Ca2CuSe3 in Pnma / r2SCAN / formation energy from the elements -1.49 eV/atom
Al$_3$Mn$_2$Ni$_4$ in I4/mmm / r2SCAN / formation energy from the elements -0.50 eV/atom
IrO$_6$Pt$_2$ in P4$_2$/mnm / r2SCAN / formation energy from the elements -0.70 eV/atom
Al$_2$MoTe$_4$ in C2/m / r2SCAN+rVV10 / formation energy from the elements -0.39 eV/atom